First-principles data

* amorphous HfO2 surface bearing 6.7 OH groups per nm², reaction Hf(MeCp)2Me(OMe) → Hf(MeCp)2(OMe)* + Me* (Hf(MeCp)2Me(OMe) = methoxo(methyl)bis(methylcyclopentadienyl)hafnium), 1.19 nm² surface unit cell: r2SCAN+rVV10 (remark: one patch of a glass that a learned potential made; other bonds change too) length of the new Hf-O bond in the product 2.12 Å, length of the new C-Hf bond in the product 2.32 Å
* *RuO2 → *RuO + *O on Ru(0001) predosed with oxygen to 3.9 atoms nm⁻², 1.02 nm² surface supercell: harmonic transition-state theory on r2SCAN+rVV10//rev-vdW-DF2 (remark: the same calculation in rev-vdW-DF2 missed its lab check on clean surfaces' barriers; the layer rearranges into a higher form than its reference, and a lower one may exist) log10 of the forward rate constant in s⁻¹ (200 °C) 7.1, log10 of the forward rate constant in s⁻¹ (300 °C) 8.1, log10 of the forward rate constant in s⁻¹ (400 °C) 8.8, log10 of the backward rate constant in s⁻¹ (300 °C, per site at unit coverages) 9.5
* B3 AlP, Co atom occupying an Al lattice site, charge state -1, 3 unpaired electrons, free-carrier scattering neglected, defect concentration 1 × 10²⁰ cm⁻³: HSE06 (partly with r2SCAN force constants) + T-matrix and Boltzmann transport (remark: the same calculation in r2SCAN missed its lab check on dopants that give free carriers; the defect's scattering is probably a little low; leaves out scattering by the defect's spin or reorientation) lattice thermal conductivity at 300 K (free paths limited by boundaries to 20 nm) 11.6 W/(m K), lattice thermal conductivity at 300 K (free paths limited by boundaries to 100 nm) 24.6 W/(m K), lattice thermal conductivity at 300 K (free paths limited by boundaries to 1000 nm) 44.1 W/(m K)
* the aqueous equilibrium [PtCl2(OH)2(H2O)2] + Cl⁻ + H⁺ ⇌ [PtCl3(OH)(H2O)2] + H2O: LC-ωPBE-D3(BJ)/SMD//B3LYP-D4 with no outer waters and a literature proton hydration energy (remark: not checked against measurements, and ωB97M-V/SMD's mean absolute error on binding constants is 8.1 log units) log10 of the equilibrium constant at 25 °C 12.8
* rutile TiO2 supercell (8 formula units) with 2 La substituting for Ti and 2 Cl for O, minimum-energy configuration among those examined, no residual stress, sp. gr. P1, rutile parent-cell axes (a ≤ b): PBEsol on r2SCAN+rVV10 geometries (remark: not checked against measurements; the rutile cell is probably only metastable; the rutile cell is partly reconstructed) mean Born effective charge of Ti along a 4.96 e, mean Born effective charge of Ti along b 4.96 e, mean Born effective charge of Ti along c 5.64 e, mean Born effective charge of La along a 4.55 e, mean Born effective charge of La along b 4.55 e, mean Born effective charge of La along c 4.90 e
* α-Ga2O3 (R-3c, #167), Zn interstitial: r2SCAN with HSE06 band edges + a hydrogenic model with r2SCAN's band mass (remark: a lower state may be missing; the host's gap may be too narrow) transition level above valence band (+2/+1) 4.57 eV, transition level below conduction band (+2/+1) 0.07 eV, transition level above valence band (+1/0) 4.62 eV, transition level below conduction band (+1/0) 0.02 eV
* a-InGaZnO4 (low density, 5.24 g/cc), 7 non-hydroxyl O atoms (those within 4 Å of the defect) at interstitial H (charge -1; as a hydroxyl; nearest metals Zn at 2.5 Å, Ga at 2.7 Å, In at 2.9 Å, Ga at 3.3 Å and Ga at 3.6 Å): r2SCAN (remark: not checked against measurements; a learned potential made the glass; metals trap two of the electrons, and in HSE06 such forms are almost never as stable as charge +1; includes a lasting rearrangement of the glass; without the cell's charged background, about 0.2 eV higher per unit of positive charge) mean initial-state O 1s binding-energy shift (relative to the same atoms without the defect) -0.06 eV
* the gas-phase reaction Si3H8 → SiH2(SiH3) + SiH3: ωB97M(2)//PBE0-D3(BJ) bond dissociation enthalpy at 298 K 315.4 kJ/mol
* OZn, Zn vacancy, charge -1, spin 1/2, about Cs symmetry, nucleus: Zn with 4 O at 1.92 to 2.01 Å, 2.01 Å from the atom with the most spin: DD-PBE0 on HSE06 geometries (remark: the isotropic part lacks core polarization) isotropic ⁶⁷Zn hyperfine coupling a -17.8 MHz, axial ⁶⁷Zn hyperfine coupling b (A∥ = a + 2b) 2.31 MHz
* bare Mo(110) surface, tricarbonyl(trimethylenemethane)ruthenium adsorbed on a full inhibitor layer of butanal (bound by butanal → C4H7O* + ½ H2; 5.9 per nm²), 1.54 nm² surface unit cell, gas-phase pressure of 10 Pa: transition-state theory on r2SCAN+rVV10 (remark: not checked against measurements; with estimated vibrations) log10 of the equilibrium fractional coverage by the intact molecule, ignoring reactions (250 °C) -9.8
* gas-phase reaction IrCp(C2H4)2 + H2 → IrH(C2H4)2 + CpH: ωB97M(2)//PBE0-D3(BJ) (remark: not checked against measurements) reaction enthalpy at 298 K 221.4 kJ/mol
* MeSO3H adsorbed on W(110), with half a layer of O in threefold hollows (2×1), coverage 0.88 per nm², intact: vdW-DF2 (remark: not checked against measurements; at best metastable, as a reacted form is lower in r2SCAN+rVV10) adsorption energy (negative if bound) -0.82 eV
* H2* ⟶ 2 H* on CoSi2(111) with Si termination: RPBE//rev-vdW-DF2 (remark: the saddle is mainly another motion than the bond's breaking) activation barrier from the adsorbed reactant 0.66 eV, energy of the transition state relative to the gas-phase reactant 0.67 eV
* reaction in water of the HF2⁻ anion with the silicon nitride model compound Si(OH)3-NHSiH3 to break the Si–N bond, 3 additional explicit waters, etchant concentration 1 mol/L, associative mechanism, alternative to the lowest-energy path located: ωB97M-V/C-PCM//B3LYP-D4 (remark: this method missed its lab check; ωB97M-V's Si-N barriers are far below those from measured etch rates) Gibbs energy barrier at 25 °C (largest rise from the reactants or any minimum reached first) 67.0 kJ/mol
* non-crystalline In–Ga–Zn oxide with [In]:[Ga]:[Zn] = 4:2:3, Ga atom (neighbours O at 1.84, 1.84, 1.86 and 1.89 Å; nearest metal In at 2.99 Å), quenched sample no. 1, free of defects: LAK ΔSCF on r2SCAN geometries (remark: not checked against measurements; a learned potential made the glass) core-level Ga 2p binding-energy shift (relative to its element's mean in the defect-free film) 0.14 eV
* dissociative electron attachment to gas-phase C2F6 yielding F⁻ and C2F5, parent molecule: hexafluoroethane: B2GP-PLYP-D3(BJ)//ωB97X-D3(BJ) (remark: not checked against measurements) thermochemical threshold energy at 0 K 1.88 eV
* the gas-phase dissociation Si(OH)3(OEt) → Si(OH)2(OEt) + OH: CCSD(T)//ωB97X-D3(BJ) (remark: not checked against measurements) bond dissociation energy at 0 K 5.93 eV
* AuHf (P4/nmm, #129), r2SCAN-relaxed structure: LAK + Boltzmann transport with a constant mean free path (remark: not checked against measurements) transverse orbital magnetoresistance Δρ/ρ (averaged over three axes, with field times mean free path at 100 T nm) 0.38 %, transverse orbital magnetoresistance Δρ/ρ (averaged over three axes, with field times mean free path at 1000 T nm) 15 %, longitudinal orbital magnetoresistance Δρ/ρ (averaged over three axes, with field times mean free path at 100 T nm) 0.22 %, longitudinal orbital magnetoresistance Δρ/ρ (averaged over three axes, with field times mean free path at 1000 T nm) 5.4 %
* α-cristobalite SiO2(101) with 4.9 NH2 per nm², reaction N-H* + AlMe2(OiPr) → N-AlMe(OiPr)* + CH4 (first ligand exchange), 1.63 nm² cell: r2SCAN+rVV10 (remark: not checked against measurements; the surface is metastable, as it has a lower form) adsorption energy before reaction (negative if bound) -1.66 eV, reaction energy (from the separated reactants to the separated products) -2.28 eV, reaction energy (from the separated reactants to the separated products, at the best site found) -2.39 eV, reaction energy (from the separated reactants to the adsorbed products, before desorption) -2.43 eV, desorption energy of the gaseous product 0.15 eV
* gas-phase dissociative electron attachment e⁻ + ZrCp2Me2 → ZrCpMe2⁻ + Cp: B2GP-PLYP-D3(BJ)//ωB97X-D3(BJ) (remark: not checked against measurements; a ground state's spin is unsure) thermochemical threshold energy at 0 K 4.17 eV
* non-crystalline In–Ga–Zn oxide with [In]:[Ga]:[Zn] = 1:3:2, O vacancy (charge +1; the missing O was bonded to 3 Ga; nearest metals Ga at 1.9 Å, Ga at 1.9 Å, Ga at 2.1 Å, Ga at 3.5 Å and Ga at 3.6 Å): LAK on r2SCAN geometries (remark: not checked against measurements; a learned potential made the glass; this form is never the stable one in HSE06) standard deviation of the whole ESR pattern from In, Ga and H hyperfine splittings 122.3 mT, standard deviation of the whole ESR pattern from In, Ga and H hyperfine splittings (without the nucleus that adds most) 7.6 mT, participation ratio of the spin (as a share of a cell of about 170 atoms) 0.026
* rutile O2Ti, Ag atom occupying a Ti lattice site, total magnetic moment 0 μB for q = +1 and 1 μB for q = 0: HISS (remark: the same atoms are lower as another defect; depends on the cell's size; such values missed their lab check) vertical emission energy if radiative (electron capture at charge +1) 2.17 eV, vertical photoionization energy (electron release from charge 0) 4.13 eV
* bare TiN(100) surface, reaction Ru(tmm)(CO)3 → Ru(tmm)(CO)2* + CO* (Ru(tmm)(CO)3 = tricarbonyl(trimethylenemethane)ruthenium) at a full inhibitor layer of ethanethiol (bound by EtSH → C2H5S* + ½ H2; 5.0 per nm²), 1.78 nm² surface unit cell: rev-vdW-DF2//r2SCAN+rVV10 (remark: not checked against measurements; a higher saddle may lie on the way; from a constrained structure, not a true saddle) transition-state energy (relative to the separated reactants) 1.63 eV, shift of the transition-state energy by the inhibitor (inhibited less uninhibited surface, each at its best site) 1.93 eV
* gaseous Al(EtCp)⁺, doublet, cation of: (ethylcyclopentadienyl)aluminium: ωB97X-D3(BJ) shortest Al-C distance (center to ligand) 2.122 Å, longest Al-C distance (center to ligand) 2.150 Å
* rutile GeO2 (P4_2/mnm, #136), Ge vacancy, charge -3, spin 1/2, about C1 symmetry, nucleus: Ge with 6 O at 1.76 to 1.98 Å, 4.33 Å from the atom with the most spin: PBEsol on HSE06 geometries (remark: the isotropic part lacks core polarization) isotropic ⁷³Ge hyperfine coupling a 2.07 MHz, axial ⁷³Ge hyperfine coupling b (A∥ = a + 2b) 0.01 MHz
* dissociative electron attachment to gas-phase SiClI3 yielding Cl⁻ and SiI3: CCSD(T)//ωB97X-D3(BJ) (remark: not checked against measurements) thermochemical threshold energy at 0 K 0.73 eV
* gaseous PH2(SiMe3)⁺, doublet, cation of: (trimethylsilyl)phosphine: ωB97X-D3(BJ) P-H distance (center to ligand) 1.408 Å, P-Si distance 2.358 Å, H-P-H angle 104 degrees, H-P-Si angle 120 degrees
* gas-phase abstraction Hf(N(CH3)2)4 + H → Hf(CH3NCH2)(N(CH3)2)3 + H2: transition-state theory with Eckart tunneling on ωB97M-V//ωB97X-D3(BJ) (remark: not checked against measurements) log10 of the reaction probability per collision (100 °C, high-pressure limit) -3.4, log10 of the reaction probability per collision (200 °C, high-pressure limit) -3.0, log10 of the reaction probability per collision (300 °C, high-pressure limit) -2.8, log10 of the reaction probability per collision (400 °C, high-pressure limit) -2.6
* gas-phase dissociative electron attachment e⁻ + Si(OH)(OEt)3 → Si(OH)(OEt)2 + OEt⁻: B2GP-PLYP-D3(BJ)//ωB97X-D3(BJ) (remark: not checked against measurements) thermochemical threshold energy at 0 K 3.70 eV
* bare Ru(0001) versus amorphous Si3N4 with 4.3 NH2 and 4.3 NH per nm², initial uptake of tricarbonyl(2,3-dimethylbutadiene)ruthenium after the inhibitor acetic acid (100 Pa; a layer with a one-molecule gap in each cell wherever it stays), 10 Pa precursor partial pressure: transition-state theory on optB88-vdW//r2SCAN+rVV10 (no better than guessing on published processes) (remark: r2SCAN+rVV10 missed its lab check on sticking probabilities; first steps on ideal surfaces, not a film's selectivity; one patch of a glass that a learned potential made; the slab has a lower form; this approach missed its lab check on selectivity; uptake on Ru(0001) is rough; uptake on Si3N4 is rough) log10 of the uptake rate on Ru(0001) over that on Si3N4 (150 °C) -8.9, log10 of the uptake rate on Ru(0001) over that on Si3N4 (250 °C) -7.7, log10 of the uptake rate on Ru(0001) over that on Si3N4 (350 °C) -6.8
* acac loss from adsorbed SiCl3OC(CH3)(CHC(CH3)(O)), giving acac* + SiCl3*, on Co/Si-terminated CoSi(100), acac: acetylacetonate: RPBE//rev-vdW-DF2 (remark: not checked against measurements; a lower, chelated state may have been missed) reaction energy (each species adsorbed separately) -0.77 eV
* the Ir vacancy on Ir/Si-terminated MnP-type IrSi(010), ideal cut: r2SCAN (remark: not checked against measurements; the perfect crystal would probably distort at 0 K; a lower path may exist; this ideal face wouldn't be stable in equilibrium; the crystal distorts easily, so it may depend on the cell) Vineyard attempt frequency (across [100]) 7.0 THz, magnitude of the saddle's imaginary frequency (across [100]) 2.5 THz